Experiment gives PbCu6O8 (Fm-3m) a density of 6.1 g/cm³ (murdochite, calculated from unit cell, X-ray).
Task: estimate the DFT-r2SCAN result for murdochite (PbCu₆O₈).
Answer: ρ 6.04 g cm⁻³, formation energy with respect to competing phases 5 meV atom⁻¹ and cohesive energy of the solid 4.06 eV per atom